Simulation summary

rev-vdW-DF2 predicts that a 4-layer GaS stack with AbbA BaaB AccA CaaC stacking (sites lettered from the bottom, anions in capitals) (remark: not checked against measurements) has a lattice constant (fixed at the lone layer's) of 3.600 Å, an electrostatic potential step (vacuum above minus below) of -16.6 mV and an out-of-plane 2D polarization (positive upward) of -0.147 pC/m.